| crystal | symmetry | theory | result |
|---|---|---|---|
| La3Y2Sc | Cmmm | r²SCAN | average atomic basin volume of lanthanum from Bader analysis 34.5 Å^3; average atomic basin volume of yttrium from Bader analysis 33.3 Å^3; average atomic basin volume of scandium from Bader analysis 35.4 Å^3 |
| La2Pd4Pt2Ge | I4/mmm | r²SCAN | average atomic basin volume of lanthanum from Bader analysis 19.7 Å^3; average atomic basin volume of palladium from Bader analysis 19.1 Å^3; average atomic basin volume of platinum from Bader analysis 22.3 Å^3; average atomic basin volume of germanium from Bader analysis 13.5 Å^3 |
| RuTa4S8 | P63/mmc | r²SCAN | average atomic basin volume of ruthenium from Bader analysis 14.1 Å^3; average atomic basin volume of tantalum from Bader analysis 13.0 Å^3; average atomic basin volume of sulfur from Bader analysis 20.4 Å^3 |
| C6H8Br2O2S | P-1 | r²SCAN+rVV10 | average atomic basin volume of carbon from Bader analysis 9.5 Å^3; average atomic basin volume of hydrogen from Bader analysis 5.8 Å^3; average atomic basin volume of oxygen from Bader analysis 19.0 Å^3; average atomic basin volume of sulfur from Bader analysis 7.0 Å^3; average atomic basin volume of bromine from Bader analysis 35.9 Å^3 |
| NaLiCdTe2 | P3m1 | r²SCAN+rVV10 | average atomic basin volume of sodium from Bader analysis 10.3 Å^3; average atomic basin volume of lithium from Bader analysis 4.1 Å^3; average atomic basin volume of cadmium from Bader analysis 24.1 Å^3; average atomic basin volume of tellurium from Bader analysis 50.9 Å^3 |
| BaSr3 | P2/m | r²SCAN | average atomic basin volume of barium from Bader analysis 54.0 Å^3; average atomic basin volume of strontium from Bader analysis 60.9 Å^3 |
| V9O17 | P1 | r²SCAN+U | average atomic basin volume of vanadium from Bader analysis 7.1 Å^3; average atomic basin volume of oxygen from Bader analysis 11.6 Å^3 |
| Ti7V6 | R-3m | r²SCAN | average atomic basin volume of titanium from Bader analysis 13.9 Å^3; average atomic basin volume of vanadium from Bader analysis 17.4 Å^3 |